Relaxed structures from a DFT study of interstitial O near the interface of amorphous HfO2 on monolayer WSe2

They can include metastable forms and reference structures, such as a clean host or a free molecule. Learned potentials proposed many of the starting structures, and made any amorphous part.

A periodic cell (H8Hf50O105Se32W16, charge -2), relaxed in r2SCAN+rVV10:
211
Lattice="13.1978 0 0 0 11.4296 0 0 0 20.1295" pbc="T T T"
Se 8.659 0.684 1.536
Se 6.969 3.537 1.529
Se 10.32 3.534 1.537
Se 8.636 6.422 1.535
Se 11.948 6.403 1.543
Se 2.014 0.676 1.613
Se 5.311 0.707 1.6
Se 11.952 0.691 1.578
Se 0.386 3.537 1.568
Se 3.651 3.519 1.595
Se 2.021 6.412 1.579
Se 5.288 6.404 1.554
Se 0.385 9.265 1.575
Se 3.649 9.301 1.594
Se 7.002 9.288 1.556
Se 10.304 9.274 1.559
W 5.332 2.619 3.244
W 8.65 2.598 3.188
W 11.933 2.593 3.243
W 0.369 5.449 3.231
W 3.654 5.438 3.233
W 10.292 5.448 3.193
W 6.984 5.452 3.182
W 5.326 8.336 3.2
W 8.644 8.324 3.211
W 11.934 8.299 3.228
W 7.008 11.187 3.221
W 10.295 11.175 3.232
W 2.013 2.582 3.268
W 2.029 8.314 3.254
W 0.375 11.156 3.274
W 3.673 11.173 3.28
Se 5.332 6.414 4.828
Se 8.632 6.399 4.846
Se 2.021 0.68 4.949
Se 5.371 0.718 4.919
Se 8.649 0.714 4.886
Se 11.921 0.696 4.925
Se 3.662 3.547 4.914
Se 0.361 3.561 4.918
Se 7.026 3.568 4.852
Se 10.267 3.563 4.874
Se 2.007 6.399 4.898
Se 11.913 6.395 4.896
Se 0.371 9.24 4.924
Se 3.696 9.25 4.92
Se 6.988 9.269 4.875
Se 10.284 9.261 4.897
H 5.89 6.571 7.035
O 5.447 3.475 7.262
H 2.824 5.6 7.26
H 8.425 7.003 7.364
H 0.406 0.303 7.514
O 0.971 2.061 7.701
O 10.901 2.58 7.7
O 3.563 6.049 7.69
O 0.142 10.806 7.654
O 6.205 6.24 7.89
O 8.347 7.725 8.002
Hf 5.955 1.749 8.066
O 2.793 9.391 8.139
O 4.002 0.975 8.192
O 7.945 1.364 8.346
O 13.059 4.952 8.524
O 1.058 7.594 8.52
Hf 12.65 3.046 8.558
Hf 5.035 4.701 8.778
O 11.92 8.614 8.863
O 10.643 6.372 8.968
O 5.999 11.218 8.976
Hf 2.406 1.903 9.051
Hf 3.046 7.534 9.074
Hf 0.694 9.587 9.051
Hf 9.851 2.049 9.234
O 3.191 3.844 9.185
O 5.062 8.657 9.171
Hf 4.051 10.515 9.248
Hf 9.97 8.237 9.299
O 8.729 3.76 9.55
Hf 12.692 6.654 9.492
Hf 6.737 7.496 9.485
O 9.829 11.24 9.519
O 5.802 2.868 9.705
O 8.087 9.2 9.848
O 2.112 11.412 9.762
O 11.881 1.313 9.892
Hf 7.783 11.243 9.868
O 4.444 6.37 10.081
O 0.839 2.874 10.173
O 6.588 5.365 10.248
O 11.219 3.555 10.295
Hf 9.887 5.161 10.555
O 1.896 6.189 10.578
O 2.297 9.003 10.562
O 8.862 7.049 10.75
O 13.111 10.511 10.825
O 8.356 1.478 10.981
Hf 11.236 11.114 10.995
O 3.186 2.105 11.092
Hf 7.281 3.344 11.053
Hf 2.303 4.252 11.052
O 13.172 7.93 11.115
O 10.51 9.064 11.165
O 11.593 5.989 11.312
O 4.253 10.748 11.325
O 6.42 7.867 11.555
Hf 12.593 2.587 11.694
O 7.09 10.53 11.696
Hf 1.724 10.94 11.823
Hf 5.315 6.063 11.917
O 8.837 4.349 12.09
Hf 1.778 7.68 12.107
Hf 8.483 8.78 12.082
O 11.14 1.192 12.301
O 6.296 1.898 12.332
O 0.779 4.131 12.345
O 3.812 4.714 12.262
Hf 4.383 1.267 12.419
O 3.856 7.798 12.467
O 0.734 1.195 12.569
O 6.326 4.405 12.627
Hf 11.758 7.556 12.625
Hf 5.292 9.372 12.613
O 9.349 10.688 12.991
O 1.409 9.419 13.136
Hf 7.618 0.512 13.214
O 2.923 0.165 13.343
O 11.697 3.475 13.339
O 0.469 6.804 13.396
O 9.838 8.088 13.463
O 5.525 11.264 13.6
O 7.178 8.953 13.682
O 8.707 2.179 13.801
O 12.124 9.215 13.821
O 3.665 2.487 13.932
Hf 8.007 4.19 13.986
O 5.324 6.341 14.033
Hf 13.073 4.909 14.078
O 11.367 6.124 14.101
O 8.035 6.255 14.088
Hf 10.737 1.881 14.218
Hf 4.433 4.314 14.367
Hf 1.822 1.512 14.457
O 2.857 5.533 14.552
O 4.848 8.986 14.618
O 11.917 0.342 14.662
Hf 10.476 10.032 14.671
O 0.642 3.083 14.825
O 6.37 3.866 15.117
Hf 6.68 7.568 15.089
O 7.443 0.079 15.174
Hf 9.745 6.568 15.22
Hf 3.571 7.25 15.218
Hf 0.413 9.41 15.216
O 9.517 4.396 15.318
O 1.299 11.239 15.499
Hf 5.541 10.765 15.597
O 9.807 0.411 15.669
O 2.223 8.639 15.712
O 9.968 8.501 15.966
O 11.448 2.596 16.067
O 13.112 5.16 16.074
O 2.314 2.087 16.442
O 5.241 7.067 16.391
O 11.838 10.044 16.393
O 4.264 3.959 16.463
O 7.941 6.842 16.47
O -0.001 7.82 16.576
O 6.606 9.392 16.613
O 5.953 1.209 16.72
Hf 0.208 3.259 16.898
O 3.966 11.075 16.889
Hf 11.486 0.597 17.011
O 8.111 2.881 17.035
O 2.993 6.558 17.044
Hf 8.245 0.802 17.052
Hf 6.177 3.378 17.117
O 10.262 5.955 17.159
Hf 10.094 3.731 17.251
Hf 1.959 0.18 17.442
O 0.1 1.241 17.586
Hf 12.395 6.242 17.784
Hf 1.756 7.985 17.79
O 8.982 10.441 17.763
Hf 10.519 9.065 17.902
O 10.027 1.66 17.967
Hf 3.207 3.147 18.033
O 11.916 4.162 18.12
O 6.405 5.127 18.13
Hf 4.752 6.511 18.227
O 1.314 9.932 18.194
O 1.417 3.808 18.337
Hf 8.095 6.403 18.352
Hf 5.053 0.534 18.502
Hf 7.179 9.534 18.541
O 7.116 0.243 18.728
O 5.159 2.643 18.727
O 3.05 1.198 18.841
O 0.83 6.625 18.843
O 11.492 7.678 18.828
O 11.5 10.727 18.793
O 6.434 7.553 18.88
O 3.637 8.129 18.914
O 8.832 8.207 18.855
H 12.428 10.471 18.945
O 9.028 4.591 18.959
O 3.603 5.004 19.127
H 4.209 8.96 19.087
H 2.677 5.323 19.16
O 5.265 10.079 19.173
H 8.469 3.959 19.429

A periodic cell (H8Hf50O105Se32W16), relaxed in HSE06+D3(BJ):
211
Lattice="13.1978 0 0 0 11.4296 0 0 0 20.1295" pbc="T T T"
Se 6.96 3.527 1.547
Se 8.632 6.414 1.545
Se 2.004 0.664 1.638
Se 5.301 0.697 1.621
Se 8.648 0.673 1.558
Se 11.945 0.678 1.604
Se 0.376 3.527 1.596
Se 3.637 3.503 1.624
Se 10.312 3.524 1.557
Se 2.008 6.4 1.614
Se 5.271 6.39 1.58
Se 11.944 6.393 1.574
Se 0.377 9.253 1.609
Se 3.629 9.289 1.63
Se 6.988 9.275 1.583
Se 10.298 9.262 1.584
W 5.325 2.608 3.248
W 8.639 2.588 3.19
W 11.921 2.582 3.249
W 0.357 5.435 3.247
W 3.645 5.424 3.244
W 6.976 5.444 3.18
W 10.281 5.439 3.197
W 5.312 8.321 3.21
W 8.635 8.311 3.214
W 11.924 8.288 3.243
W 6.995 11.177 3.226
W 10.282 11.162 3.239
W 2.001 2.568 3.28
W 2.016 8.302 3.274
W 0.366 11.145 3.286
W 3.664 11.164 3.291
Se 7.018 3.561 4.838
Se 5.328 6.399 4.821
Se 8.622 6.388 4.834
Se 2.011 0.67 4.945
Se 5.363 0.709 4.909
Se 8.636 0.705 4.876
Se 11.907 0.684 4.916
Se 0.347 3.545 4.915
Se 3.655 3.532 4.906
Se 10.254 3.553 4.864
Se 1.997 6.381 4.897
Se 11.898 6.382 4.894
Se 0.357 9.231 4.926
Se 3.687 9.241 4.919
Se 6.978 9.258 4.863
Se 10.27 9.251 4.89
H 5.826 6.687 7.048
O 5.447 3.447 7.24
H 2.83 5.742 7.173
H 8.495 7.074 7.317
H 0.404 0.376 7.514
O 0.959 2.077 7.731
O 10.946 2.577 7.718
O 3.545 6.13 7.687
O 0.183 10.873 7.666
O 6.143 6.332 7.887
O 8.405 7.757 7.989
Hf 5.94 1.743 8.071
O 2.802 9.397 8.237
O 4.014 0.974 8.28
O 7.952 1.368 8.4
O 13.069 5.065 8.429
Hf 12.687 3.177 8.508
O 1.05 7.686 8.534
Hf 5.002 4.722 8.706
O 11.958 8.655 8.899
O 6.027 11.157 8.919
O 10.677 6.435 9.009
Hf 2.381 1.897 9.09
O 3.171 3.808 9.076
Hf 2.993 7.514 9.13
Hf 0.676 9.667 9.072
Hf 9.884 2.061 9.227
Hf 10.022 8.3 9.302
O 4.993 8.522 9.34
Hf 4.077 10.501 9.298
Hf 12.741 6.702 9.535
Hf 6.836 7.506 9.48
O 8.746 3.765 9.572
O 9.851 11.246 9.626
O 5.823 2.927 9.676
O 8.116 9.224 9.845
Hf 7.795 11.246 9.859
O 2.13 11.418 9.864
O 11.758 1.396 10.081
O 0.824 2.987 10.158
O 11.267 3.705 10.218
O 6.498 5.515 10.18
O 4.08 6.007 10.21
O 1.663 6.24 10.538
Hf 9.869 5.239 10.552
O 8.804 7.07 10.707
O 2.218 9.045 10.675
O 13.011 10.576 10.868
O 8.369 1.461 11.04
Hf 7.299 3.312 11.017
Hf 2.4 4.347 10.973
O 3.221 2.235 11.092
O 13.136 7.975 11.215
O 10.499 9.03 11.204
Hf 11.148 11.201 11.217
O 4.364 10.758 11.333
O 11.527 6.058 11.379
Hf 12.516 2.831 11.639
O 6.414 7.855 11.579
O 7.099 10.507 11.694
Hf 5.242 6.072 11.895
Hf 1.608 10.825 11.885
O 8.838 4.351 12.086
Hf 1.751 7.644 12.14
Hf 8.484 8.791 12.07
O 0.826 1.424 12.349
O 6.279 1.885 12.286
O 0.853 4.267 12.317
Hf 4.354 1.281 12.388
O 3.755 4.714 12.397
O 3.862 7.783 12.427
O 11.196 1.399 12.503
O 6.328 4.426 12.519
Hf 5.307 9.368 12.601
Hf 11.73 7.614 12.673
O 9.392 10.67 12.893
Hf 7.633 0.518 13.143
O 1.442 9.332 13.246
O 2.902 0.169 13.267
O 0.342 0.466 13.319
O 11.771 3.735 13.314
O 9.77 8.062 13.518
O 0.464 6.955 13.551
O 5.579 11.287 13.624
O 7.187 8.947 13.71
O 8.6 2.24 13.774
O 12.011 9.382 13.791
Hf 7.86 4.211 13.922
O 3.676 2.436 13.98
Hf 0.04 4.987 14.116
O 8 6.205 14.119
O 5.264 6.293 14.074
Hf 10.574 2.373 14.196
O 11.451 6.176 14.173
Hf 4.29 4.313 14.408
Hf 1.852 1.439 14.524
O 2.728 5.567 14.62
O 4.85 8.977 14.626
O 0.668 3.032 14.814
Hf 10.324 9.942 14.765
O 7.654 0.031 15.133
O 10.584 0.544 15.058
O 6.253 3.832 15.066
O 9.605 4.234 15.143
Hf 6.651 7.538 15.074
Hf 9.763 6.465 15.178
Hf 0.411 9.295 15.18
Hf 3.555 7.254 15.285
Hf 5.609 10.751 15.576
O 1.31 11.135 15.569
O 2.22 8.605 15.841
O 10.216 8.285 15.99
O 11.479 2.589 16.094
O 13.171 5.108 16.132
O 11.975 10.144 16.198
O 5.239 7.111 16.439
O 2.281 2.026 16.495
O 4.23 3.944 16.525
O 7.96 6.896 16.451
O 6.654 9.401 16.638
O 6.054 1.131 16.713
O 13.155 7.831 16.688
O 8.111 2.845 16.903
Hf 0.225 3.185 16.904
O 9.577 10.641 16.936
O 4.025 11.079 16.857
Hf 11.404 0.554 17.029
Hf 8.23 0.764 17.021
Hf 6.18 3.366 17.067
O 10.158 5.805 17.12
O 3.008 6.524 17.104
Hf 10.087 3.7 17.259
Hf 1.922 0.104 17.488
O 0.059 1.147 17.596
Hf 12.421 6.143 17.831
Hf 10.641 8.978 17.848
O 9.949 1.628 17.918
Hf 1.75 7.95 17.861
O 6.477 5.119 18.025
Hf 3.204 3.094 18.084
O 11.9 4.104 18.135
Hf 4.757 6.421 18.241
Hf 8.164 6.404 18.311
O 1.41 3.725 18.37
O 1.419 9.881 18.359
Hf 5.057 0.499 18.471
O 7.303 0.011 18.62
O 8.821 8.404 18.646
Hf 6.982 9.392 18.602
O 5.216 2.576 18.675
O 3.113 1.127 18.835
O 11.353 7.491 18.825
O 11.51 10.645 18.765
O 8.997 4.556 18.946
O 0.805 6.57 18.884
O 6.463 7.444 18.949
O 3.645 8.007 18.994
H 12.404 10.532 19.107
O 3.628 4.926 19.163
H 4.117 8.848 19.213
O 5.206 10.079 19.22
H 2.715 5.252 19.256
H 8.46 3.983 19.5

A periodic cell (H8Hf50O105Se32W16), relaxed in HSE06+D3(BJ):
211
Lattice="13.1978 0 0 0 11.4296 0 0 0 20.1295" pbc="T T T"
Se 8.655 0.666 1.547
Se 6.968 3.519 1.538
Se 10.319 3.515 1.545
Se 8.638 6.409 1.533
Se 2.01 0.656 1.631
Se 5.307 0.693 1.611
Se 11.953 0.669 1.594
Se 0.385 3.517 1.586
Se 3.645 3.496 1.618
Se 2.016 6.389 1.605
Se 5.277 6.382 1.573
Se 11.949 6.381 1.56
Se 0.384 9.244 1.595
Se 3.637 9.28 1.622
Se 6.992 9.268 1.574
Se 10.304 9.256 1.569
W 5.334 2.6 3.24
W 8.648 2.58 3.18
W 11.929 2.575 3.238
W 0.364 5.425 3.236
W 3.653 5.417 3.238
W 6.984 5.438 3.17
W 10.287 5.43 3.185
W 5.319 8.312 3.202
W 8.643 8.304 3.201
W 11.929 8.277 3.226
W 7.003 11.171 3.215
W 10.288 11.154 3.227
W 2.009 2.56 3.272
W 2.023 8.291 3.261
W 0.374 11.135 3.276
W 3.672 11.156 3.28
Se 7.028 3.554 4.827
Se 5.338 6.392 4.816
Se 8.63 6.382 4.823
Se 2.019 0.66 4.934
Se 5.372 0.701 4.898
Se 8.643 0.697 4.866
Se 11.914 0.676 4.903
Se 0.355 3.537 4.905
Se 3.664 3.523 4.899
Se 10.263 3.544 4.856
Se 2.003 6.373 4.888
Se 11.904 6.374 4.88
Se 0.362 9.216 4.906
Se 3.694 9.232 4.907
Se 10.278 9.242 4.877
Se 6.986 9.251 4.852
H 2.899 5.677 7.137
H 5.889 6.672 7.059
O 5.5 3.432 7.24
H 8.535 7.078 7.346
H 0.42 0.337 7.434
O 0.215 10.819 7.495
O 3.608 6.078 7.649
O 0.971 2.036 7.72
O 10.914 2.566 7.774
O 6.195 6.316 7.901
O 8.446 7.758 8.021
Hf 5.983 1.731 8.083
O 2.865 9.326 8.146
O 4.064 0.947 8.223
O 7.982 1.346 8.436
O 13.065 4.956 8.517
O 1.085 7.576 8.468
Hf 12.684 3.058 8.569
Hf 5.034 4.705 8.699
O 11.986 8.57 8.837
Hf 0.714 9.587 8.881
Hf 2.434 1.881 9.03
O 6.046 11.147 8.962
O 3.193 3.791 9.053
O 10.692 6.37 9.054
Hf 3.021 7.462 9.094
Hf 4.105 10.453 9.244
Hf 9.905 2.061 9.319
Hf 10.062 8.242 9.347
O 5.038 8.506 9.333
Hf 12.771 6.636 9.538
Hf 6.875 7.488 9.505
O 8.743 3.754 9.628
O 5.827 2.916 9.683
O 9.894 11.315 9.724
O 2.188 11.359 9.708
O 8.169 9.222 9.893
Hf 7.819 11.244 9.896
O 11.912 1.373 9.977
O 0.882 2.899 10.197
O 6.51 5.499 10.198
O 4.093 5.991 10.199
O 11.256 3.618 10.331
O 1.662 6.175 10.539
Hf 9.903 5.189 10.62
O 2.269 8.921 10.569
O 13.136 10.423 10.61
O 8.838 7.052 10.748
Hf 2.406 4.297 10.969
O 8.265 1.453 11.088
O 3.23 2.197 11.05
Hf 7.275 3.319 11.05
O 13.159 7.921 11.213
O 10.553 9.058 11.219
Hf 11.36 11.213 11.15
O 11.56 6.037 11.409
O 4.184 10.711 11.363
O 6.418 7.839 11.584
Hf 12.605 2.71 11.7
O 7.013 10.507 11.695
Hf 1.744 10.698 11.681
Hf 5.239 6.065 11.896
O 8.837 4.325 12.141
Hf 1.749 7.584 12.123
Hf 8.482 8.807 12.096
O 0.172 0.653 12.188
O 10.959 1.441 12.345
O 6.203 1.912 12.328
Hf 4.299 1.279 12.409
O 0.902 4.186 12.36
O 3.761 4.683 12.397
O 3.863 7.762 12.423
O 6.327 4.443 12.548
Hf 5.287 9.343 12.605
Hf 11.74 7.618 12.667
O 9.263 10.627 12.983
O 2.611 0.366 13.134
Hf 7.569 0.531 13.146
O 1.475 9.349 13.154
O 0.203 1.516 13.326
O 11.79 3.735 13.32
O 9.779 8.068 13.519
O 0.472 6.969 13.566
O 5.454 11.273 13.622
O 7.146 8.94 13.711
O 8.55 2.235 13.827
O 12.034 9.425 13.752
O 3.705 2.435 14.031
Hf 7.842 4.218 13.961
Hf 10.555 2.376 14.12
Hf 0.03 4.998 14.135
O 7.987 6.222 14.129
O 5.247 6.299 14.079
O 11.441 6.197 14.174
Hf 4.281 4.35 14.428
Hf 1.883 1.565 14.62
O 2.715 5.605 14.601
O 4.822 8.979 14.627
Hf 10.322 9.954 14.734
O 10.692 0.549 14.953
O 0.785 3.202 14.968
O 7.541 0.081 15.139
O 6.223 3.87 15.102
O 9.591 4.261 15.149
Hf 6.63 7.542 15.083
Hf 9.755 6.49 15.176
Hf 0.407 9.335 15.161
Hf 3.531 7.286 15.285
O 1.278 11.211 15.512
Hf 5.563 10.766 15.589
O 2.215 8.666 15.825
O 10.205 8.311 15.986
O 11.466 2.624 16.063
O 13.082 5.174 16.152
O 11.985 10.157 16.202
O 5.212 7.117 16.439
O 7.94 6.915 16.46
O 2.342 2.038 16.565
O 4.198 3.992 16.565
O 6.609 9.415 16.643
O 5.998 1.161 16.746
O 13.16 7.86 16.657
O 9.555 10.698 16.814
O 8.068 2.877 16.912
O 3.985 11.086 16.872
Hf 11.401 0.599 16.953
Hf 8.185 0.796 17.016
Hf 0.169 3.264 16.979
Hf 6.139 3.391 17.096
O 10.138 5.843 17.128
O 2.971 6.556 17.096
Hf 10.056 3.721 17.227
Hf 1.906 0.126 17.486
O 0.047 1.191 17.567
Hf 12.363 6.21 17.824
Hf 10.584 9.05 17.834
O 9.927 1.649 17.856
Hf 1.714 7.978 17.852
O 6.452 5.142 18.048
Hf 3.183 3.118 18.14
O 11.852 4.147 18.154
Hf 4.723 6.441 18.241
Hf 8.138 6.426 18.317
O 1.388 9.908 18.349
O 1.383 3.745 18.432
Hf 5.02 0.522 18.497
O 7.294 0.021 18.618
O 8.783 8.45 18.636
Hf 6.937 9.408 18.608
O 5.184 2.6 18.717
O 11.419 10.735 18.734
O 11.338 7.595 18.813
O 3.081 1.128 18.868
O 8.976 4.577 18.933
O 0.759 6.608 18.878
O 6.431 7.462 18.954
O 3.617 8.031 18.984
H 12.292 10.633 19.126
O 3.592 4.972 19.186
H 4.083 8.871 19.215
O 5.174 10.106 19.237
H 2.678 5.293 19.278
H 8.44 4.001 19.485

A periodic cell (H8Hf50O105Se32W16, charge -2), relaxed in HSE06+D3(BJ):
211
Lattice="13.1978 0 0 0 11.4296 0 0 0 20.1295" pbc="T T T"
Se 2.053 0.689 1.616
Se 5.352 0.719 1.614
Se 8.691 0.7 1.554
Se 11.985 0.701 1.582
Se 3.693 3.533 1.603
Se 10.354 3.548 1.554
Se 0.422 3.551 1.575
Se 7.006 3.551 1.551
Se 2.06 6.424 1.587
Se 5.329 6.42 1.571
Se 8.674 6.439 1.556
Se 11.983 6.416 1.561
Se 0.422 9.278 1.585
Se 3.69 9.315 1.603
Se 7.041 9.299 1.572
Se 10.338 9.287 1.574
W 5.368 2.632 3.244
W 8.684 2.612 3.194
W 11.97 2.605 3.235
W 0.408 5.462 3.226
W 3.692 5.451 3.228
W 7.022 5.467 3.186
W 10.328 5.462 3.196
W 2.067 8.328 3.247
W 8.679 8.338 3.216
W 11.972 8.314 3.227
W 5.364 8.352 3.201
W 7.043 11.197 3.223
W 10.33 11.189 3.231
W 2.052 2.596 3.257
W 0.413 11.171 3.264
W 3.708 11.187 3.274
Se 7.057 3.582 4.845
Se 5.367 6.43 4.814
Se 8.67 6.412 4.837
Se 2.054 0.697 4.926
Se 5.402 0.729 4.9
Se 8.685 0.726 4.874
Se 11.96 0.709 4.902
Se 0.402 3.573 4.894
Se 3.696 3.561 4.893
Se 10.309 3.574 4.862
Se 2.045 6.412 4.877
Se 11.954 6.409 4.879
Se 0.411 9.257 4.902
Se 3.73 9.266 4.902
Se 7.022 9.284 4.865
Se 10.324 9.277 4.883
H 5.896 6.517 7.016
H 2.807 5.644 7.238
O 5.42 3.459 7.264
H 8.338 7.064 7.338
H 0.347 0.3 7.528
O 0.92 2.089 7.729
O 10.883 2.517 7.742
O 3.533 6.068 7.702
O 0.084 10.808 7.661
O 6.193 6.211 7.88
O 8.258 7.775 7.981
Hf 5.908 1.733 8.077
O 3.948 0.989 8.213
O 2.731 9.406 8.17
O 7.906 1.317 8.373
O 12.98 4.993 8.461
Hf 12.608 3.097 8.567
O 1.01 7.598 8.551
Hf 5.004 4.692 8.774
O 11.857 8.591 8.842
O 10.547 6.38 8.923
O 5.926 11.238 9.027
Hf 2.358 1.929 9.071
Hf 3.01 7.545 9.086
Hf 0.628 9.591 9.062
O 3.157 3.864 9.203
O 5.002 8.699 9.168
Hf 9.824 2.015 9.273
Hf 9.892 8.243 9.278
Hf 3.979 10.534 9.285
Hf 12.593 6.677 9.453
Hf 6.643 7.495 9.479
O 8.68 3.711 9.556
O 9.795 11.217 9.618
O 5.761 2.861 9.695
O 2.046 0.007 9.763
O 8.027 9.207 9.851
Hf 7.731 11.237 9.882
O 4.504 6.435 10.04
O 11.758 1.325 10.064
O 0.772 2.92 10.176
O 11.182 3.603 10.278
O 6.54 5.32 10.261
Hf 9.794 5.171 10.515
O 1.977 6.215 10.603
O 2.229 9.024 10.578
O 8.76 7.043 10.696
O 13.033 10.492 10.838
O 8.318 1.45 11.025
O 3.126 2.136 11.116
Hf 7.216 3.328 11.058
Hf 2.286 4.249 11.086
O 13.144 7.869 11.11
O 10.467 8.992 11.154
Hf 11.157 11.095 11.153
O 11.468 6.056 11.277
O 4.111 10.737 11.392
O 6.371 7.877 11.549
Hf 12.525 2.632 11.7
O 7.008 10.518 11.699
Hf 1.69 10.949 11.808
Hf 5.29 6.062 11.924
Hf 8.413 8.771 12.046
O 8.788 4.347 12.068
Hf 1.753 7.69 12.102
O 6.237 1.878 12.311
O 0.729 4.236 12.325
O 3.795 4.753 12.26
O 0.631 1.217 12.462
O 11.141 1.184 12.505
Hf 4.275 1.31 12.525
O 3.819 7.817 12.466
O 6.298 4.396 12.644
Hf 11.697 7.586 12.594
Hf 5.241 9.377 12.63
O 9.322 10.638 12.86
Hf 7.604 0.54 13.146
O 1.359 9.439 13.13
O 2.723 0.28 13.397
O 11.732 3.587 13.355
O 0.427 6.974 13.506
O 9.758 8.077 13.467
O 5.477 11.28 13.618
O 7.15 8.93 13.675
O 11.984 9.389 13.688
O 8.688 2.195 13.779
O 3.75 2.548 13.945
Hf 7.973 4.164 13.966
O 5.322 6.365 14.018
Hf 13.133 4.998 14.121
O 8.036 6.205 14.114
O 11.371 6.161 14.078
Hf 10.751 2.091 14.284
Hf 4.422 4.31 14.395
Hf 1.282 1.353 14.498
O 2.837 5.562 14.559
O 4.822 8.99 14.634
Hf 10.301 9.887 14.646
O 12.503 0.989 14.85
O 0.779 3.279 14.88
O 7.544 0.008 15.107
O 6.375 3.875 15.134
Hf 6.684 7.549 15.09
Hf 0.365 9.277 15.13
Hf 9.745 6.45 15.224
Hf 3.579 7.241 15.246
O 9.565 4.294 15.27
O 10.025 0.446 15.431
Hf 5.579 10.765 15.582
O 1.277 11.015 15.618
O 2.157 8.54 15.726
O 10.078 8.348 15.952
O 13.05 5.22 16.137
O 11.794 10.123 16.134
O 11.466 2.713 16.165
O 5.264 7.02 16.392
O 2.214 2.018 16.462
O 4.287 3.919 16.477
O 7.966 6.854 16.467
O 6.631 9.358 16.566
O 6.035 1.173 16.676
O 13.104 7.912 16.683
Hf 11.618 0.612 16.929
Hf 0.246 3.287 16.927
O 4.028 11.054 16.902
Hf 8.332 0.763 16.961
O 8.155 2.855 17.05
Hf 6.221 3.371 17.118
O 3.026 6.577 17.096
O 10.199 5.864 17.184
Hf 10.101 3.715 17.325
Hf 2.003 0.138 17.471
O 9.076 10.372 17.508
O 0.136 1.258 17.687
Hf 1.758 8.004 17.814
Hf 10.606 9.014 17.838
O 10.073 1.558 17.877
Hf 12.397 6.202 17.882
Hf 3.229 3.092 18.001
O 6.457 5.123 18.114
O 11.929 4.173 18.225
Hf 4.79 6.501 18.243
O 1.482 3.857 18.322
Hf 8.144 6.4 18.348
O 1.408 9.924 18.351
Hf 5.133 0.51 18.474
Hf 7.242 9.512 18.468
O 7.244 0.197 18.624
O 11.641 10.643 18.646
O 5.214 2.603 18.695
O 3.137 1.165 18.835
O 8.885 8.242 18.808
O 0.832 6.657 18.877
O 6.492 7.547 18.869
O 11.411 7.598 18.873
O 3.68 8.118 18.939
H 12.562 10.423 18.858
O 9.011 4.577 19.033
O 3.686 4.951 19.122
H 4.233 8.933 19.118
H 2.761 5.252 19.161
O 5.38 10.084 19.176
H 8.418 3.986 19.506
